First-principles data

Formula; Space group; System; Theory; Remark; ²⁷Al isotropic hyperfine coupling constant [MHz]; ²⁷Al dipolar hyperfine coupling b (A_∥ = a_iso + 2b) [MHz]
alpha-Al2O3; -; P substitutional on O (P_O), charge 0, spin 1/2, about C2 symmetry, nucleus: Al with 6 O at 1.86 to 1.97 Å, 4.71 Å from the atom with the most spin, mean of 2 alike; DD-PBE0 on HSE06 geometries; the isotropic part lacks core polarization; 10.3; 1.25
wurtzite AlN; P63mc; C substitutional on N (C_N), charge 0, spin 1/2, about Cs symmetry, nucleus: Al with 3 N at 1.87 to 1.92 Å and 1 C at 1.95 Å, 1.95 Å from the atom with the most spin, mean of 2 alike; HSE06; the isotropic part lacks core polarization; -6.18; 5.63
Si-I; -; substitutional In next to substitutional Al (In_Si–Al_Si), charge -1, spin 1/2, about C3v symmetry, nucleus: Al with 3 Si at 2.39 to 2.40 Å and 1 In at 2.71 Å, part of the defect and with the most spin; HSE06; the isotropic part lacks core polarization; 40.5; 31.8